DFT results

## ordered Sr2Se0.5S2.5 (space group Cm, #8)
r2SCAN+D3(BJ)-ATM results
calculated smallest direct gap: 2.082 eV

## Sn2ZrS4Se2 (space group P3m1, #156), +3% uniaxial strain along [11-20], other dimensions held
HSE06+D3(BJ) results
calculated smallest direct gap: 1.895 eV
energy relative to the unstrained cell: 8.172 meV/atom
uniaxial stress, positive in tension: 3.727 GPa

## α-B (space group R-3m), +0.75% uniaxial strain along [11-20]
DFT (PBEsol) results
calculated smallest direct gap: 1.726 eV
observed: B (amorphous): smallest direct gap 2.08 eV (298 K, onset of direct absorption, tentative assignment, 0.37 um film, optical absorption)

## strontium aluminum niobate (Sr2AlNbO6) (space group I4/m, #87), +2.4% uniaxial strain along [110], other dimensions held
HSE06 hybrid DFT results
calculated smallest direct gap: 4.452 eV

## BiCaTe3 (space group C2/m, #12)
vdW-DF3-opt2 results
calculated smallest direct gap: 0.698 eV

## ScAgI4 (space group I-4, #82), at 3 GPa
HSE06 hybrid DFT results
calculated smallest direct gap: 3.699 eV

## RbI2 (space group C2/m, #12), on the lattice of CsI2
HSE06 hybrid DFT results
calculated smallest direct gap: 2.916 eV

## ordered SrSe0.8Te0.2 (space group Immm, #71)
optB88-vdW results
calculated smallest direct gap: 2.452 eV